Calculated properties

half-Heusler TmAuSn; r²SCAN; electronic DOS in a window of about ±0.2 eV centered on the Fermi energy: 2.956 states/eV per atom; mean Fermi velocity ⟨v<sub>F</sub>⟩: 0.682 10⁵ m/s; degree of spin polarisation around E<sub>F</sub>: -91.15 %; largest atomic spin magnetic moment: 1.625 μB
Mg<sub>5</sub>Ga<sub>2</sub> (space group C2/c), (001) face, 11.3 Å thick; HSE12s; electronic DOS in a window of about ±0.2 eV centered on the Fermi energy: 0.349 states/eV per atom
Sr<sub>3</sub>RhN<sub>3</sub> (space group P6<sub>3</sub>/m), (0001) face, 7.9 Å thick; HSE; electronic DOS in a window of about ±0.2 eV centered on the Fermi energy: 0.737 states/eV per atom
Mg<sub>2</sub>Y<sub>3</sub>Au<sub>3</sub>Zn (space group Amm2), (010) face, 13.0 Å thick; optB88-vdW; electronic DOS in a window of about ±0.2 eV centered on the Fermi energy: 0.851 states/eV per atom
Pt4Ag (space group I4/m), (100) surface, 9.4 Å film; r2SCAN+rVV10; electronic DOS in a window of about ±0.2 eV centered on the Fermi energy: 1.384 states/eV per atom
Cu2Al5 (space group I4/mmm), (101) surface, 8.3 Å film; HSE (remark: doubtful); electronic DOS in a window of about ±0.2 eV centered on the Fermi energy: 0.317 states/eV per atom
IrCo (space group R-3m), (10-11) face, 6.8 Å thick; HSE (remark: doubtful: the cells may be in different spin or electronic states, so their differences needn't come from the stated change); electronic DOS in a window of about ±0.2 eV centered on the Fermi energy: 0.431 states/eV per atom; degree of spin polarisation around E<sub>F</sub>: -0.93 %; largest atomic spin magnetic moment: 2.239 μB
PdPtGe (space group P3m1); HSE; electronic DOS in a window of about ±0.2 eV centered on the Fermi energy: 0.216 states/eV per atom
NiSi, slab model of the (001) surface, around 8 angstroms thick, outermost nickel swapped out for titanium; MGGAC; electronic DOS in a window of about ±0.2 eV centered on the Fermi energy: 0.599 states/eV per atom
Nb<sub>5</sub>S<sub>2</sub> (space group I4/mmm), (110) face, 7.1 Å thick; r²SCAN; electronic DOS in a window of about ±0.2 eV centered on the Fermi energy: 0.973 states/eV per atom
Zr<sub>2</sub>MoAu (space group P4/mmm), (110) face, 4.8 Å thick; SCAN+rVV10 (remark: doubtful); electronic DOS in a window of about ±0.2 eV centered on the Fermi energy: 0.824 states/eV per atom
W3Ag2 (space group C2/m); rMS-RPBEl; electronic DOS in a window of about ±0.2 eV centered on the Fermi energy: 0.620 states/eV per atom